Task: estimate the LDA on r2SCAN+rVV10 geometries result for an unsupported (010) nanosheet comprising 6 cationic layers of orthorhombic Pca21-Hf<sub>0.5</sub>Zr<sub>0.5</sub>O<sub>2</sub> (polar axis c, Hf and Zr in alternate planes, 2×1 cell, bare, doped with 1 Ge for Hf per 53 Å² cell, dopants in the middle layers) (remark: not checked against measurements).
Answer: E<sub>sol</sub> (from rutile GeO<sub>2</sub>, releasing m-HfO<sub>2</sub>) 0.440 eV per Ge and absolute value of the change in the vacuum potential jump on dopant incorporation 0.23 eV